First-principles data

amorphous InGaZnO4 (cooled at 3 K/ps), Zn atom (bonded to 4 O at 1.85 to 2.08 Å), defect-free, quenched sample 7 | r²SCAN (remark: such values missed their lab check; a learned potential made the glass) | electric quadrupole interaction constant C_Q(⁶⁷Zn) -30.6 MHz | quadrupolar asymmetry parameter ηQ 0.04